DFT results

Calculations on tungsten substituting for aluminum in AlSb (aluminium antimonide) (space group F$\bar{4}$3m, #216) with r²SCAN+rVV10 with HSE06 band edges yield a zero phonon line (hole capture at charge 0) of 0.95 eV, a relaxation energy (hole capture at charge 0) of 0.17 eV, a mean phonon energy (hole capture at charge 0) of 23 meV, a lower bound on the Huang Rhys factor (hole capture at charge 0) of 7.2, a classical barrier to nonradiative capture (hole capture at charge 0) of 0.93 eV and an emission width at 300 K (hole capture at charge 0) of 0.23 eV.

Calculations on the gas-phase reaction Si(CH3)3(OCH3) + Si(OH)2(OSiH3)2 → Si(CH3)3(OSi(OH)(OSiH3)2) + CH3OH (second reactant: a molecular model of a geminal silanol; surface modeled: silica) with transition-state theory with Eckart tunneling on PW6B95-D3(BJ)//ωB97X-D3(BJ) (remark: not checked against measurements) yield a log10 of the rate constant in cm³ molecule⁻¹ s⁻¹ (100 °C, high-pressure limit) of -30.1, a log10 of the rate constant in cm³ molecule⁻¹ s⁻¹ (200 °C, high-pressure limit) of -27.4, a log10 of the rate constant in cm³ molecule⁻¹ s⁻¹ (300 °C, high-pressure limit) of -25.6 and a log10 of the rate constant in cm³ molecule⁻¹ s⁻¹ (400 °C, high-pressure limit) of -24.3.

Calculations on a neutral Y atom interacting with a neutral Sb atom in vacuum (best candidate found for the electronic ground state) with scalar-relativistic r²SCAN yield a highest occupied orbital energy (1.3 Å apart) of -3.72 eV, a highest occupied orbital energy (1.4 Å apart) of -3.73 eV, a highest occupied orbital energy (1.5 Å apart) of -3.61 eV, a highest occupied orbital energy (1.6 Å apart) of -3.27 eV, a highest occupied orbital energy (1.8 Å apart) of -3.94 eV and a highest occupied orbital energy (2 Å apart) of -3.93 eV.

With GGA-PBEsol, we obtain for an uncharged 180° domain wall in a CuInP2S6-type monolayer of CuInP2Se6 (at +4% biaxial strain, started between two rows of mobile ions, two walls per 2 cells) (remark: not checked against measurements; the wall may be at a saddle, and functionals differ widely) a wall energy (negative if stripes are preferred) of -8.52 meV/Å and a peak polar displacement between the walls as a share of the uniform layer's of 1.04.

With RPBE//rev-vdW-DF2, we obtain for the reaction Si(CH3)3(N(C(CH3)(NCH3))(CH3))* → Me-amd* + Si(CH3)3* on Ru(0001) (Me-amd: N,N'-dimethylacetamidinate) an energy of the transition state relative to the gas-phase reactant of 1.64 eV.

With PBE0-D3(BJ)//ωB97X-D3(BJ), we obtain for the product complex for the gas-phase silylation reaction WBr5 + Si2H6 → W(SiH3)Br4 + SiH3Br (S = 1/2) (remark: not checked against measurements; strong spin-orbit coupling is left out) an enthalpy at 298 K relative to the separated reactants of -46.8 kJ/mol.

With GGA-PBEsol, we obtain for the band of the scissor of AsH2 bonded to Si (one mode per cell) at the reacting site after the step AsH3(g) → AsH2* + H* (at the two atoms of one dimer (bare Si and bare Si)) on bare Si(001) slab with the (2×1) reconstruction (computational cell 2.4 nm² in area) (remark: not checked against measurements; the product may have lower forms) an infrared intensity (per cell, field normal to the surface) of 0.3 km/mol.

Calculations on an O atom (bonded to 1 In and 3 Zn; 2.81 Å from the defect) at interstitial H (charge -1; as a hydroxyl; nearest metals Zn at 2.3 Å, Zn at 2.4 Å, Ga at 3.0 Å, In at 3.0 Å and Zn at 3.0 Å) in underdense amorphous InGaZnO$_4$ of density 5.53 g/cm³ with r²SCAN (remark: not checked against measurements; a learned potential made the glass; metals trap two of the electrons, and in HSE06 such forms are almost never as stable as charge +1; includes a lasting rearrangement of the glass; without the cell's charged background, about 0.2 eV higher per unit of positive charge; with the core hole its sign may differ) yield an initial-state O 1s binding-energy shift (relative to its element's mean in the defect-free film) of -0.36 eV and an initial-state O 1s binding-energy shift (relative to the same atom without the defect) of -0.77 eV.

Calculations on iridium substituting for silicon in 3C-carborundum (space group F$\bar{4}$3m, #216) with HSE06 yield a highest stable charge of 1 e and a lowest stable charge of 0.00 e.

With optB88-vdW//rev-vdW-DF2, we obtain for the reaction CuO(dmap)* → CuO* + dmap* on Cu(111) (dmap: 1-dimethylamino-2-propoxide) (remark: the same calculation in rev-vdW-DF2 missed its lab check) an activation barrier from the adsorbed reactant of 0.89 eV.

Calculations on brookite TiO$_2$ with 1 substitutional Ba_Ti and 1 V_O in 16 formula units (most favorable arrangement found, no external stress) with r²SCAN+rVV10 (remark: this method missed its lab check; the rutile cell is partly reconstructed; the rutile cell can't hold a distortion that may lower it; the brookite cell is partly reconstructed; these methods wrongly put other TiO2 phases below rutile; the brookite cell's phonons weren't tested) yield an energy relative to the rutile phase of -40.7 meV per formula unit.

Calculations on 2-atom Pd cluster on clean W$_2$N(001) in the tetragonal β-Mo$_2$N structure type (most stable structure located, not reacted with the substrate) with r²SCAN+rVV10 (remark: this method missed its lab check; rests on an intact structure that is metastable against reacting with the surface; the slab's magnetism may be an artefact; this method wrongly makes the bulk metal magnetic; the flat form may be barely stable, or a saddle; the surface is metastable, as it has a lower form) yield an energy per atom relative to the bulk metal of 0.22 eV.

Calculations on wurtzite GaN with 16.7% Gd on the cation sublattice ((0001) film biaxially strained by +3%, one Ga$_{40}$Gd$_8$N$_{48}$ SQS, P reversal in 48 f.u., lowest path found, path unconstrained) with r²SCAN+rVV10 (remark: not checked against measurements) yield a switching barrier of 75.6 meV per formula unit.

With r²SCAN, we obtain for interstitial hafnium in monoclinic hafnium(IV) oxide (most stable geometry for each charge state) (remark: a doubtful state; not checked against measurements) a transition level above valence band (+4/+3) of 2.48 eV, a pressure coefficient of the transition level's height above the valence band (+4/+3) of -10 meV/GPa and a pressure coefficient of the transition level's depth below the conduction band (+4/+3) of 16 meV/GPa.

With CCSD(T)//ωB97X-D3(BJ), we obtain for the protolytic cleavage of a ligand from TaF$_5$ by HN(CH$_3$)$_2$ yielding Ta(N(CH$_3$)$_2$)F$_4$ and HF in the gas phase (remark: the same calculation in ωB97M-V missed its lab check on transition metals' reaction enthalpies) a reaction enthalpy at 298 K of 39.2 kJ/mol.

With r²SCAN+rVV10, we obtain for an isolated Mo adatom on Ta(110) with 25% Si in the top layer (remark: the added element's arrangement is assumed) an energy change on exchange with a surface atom of -0.626 eV.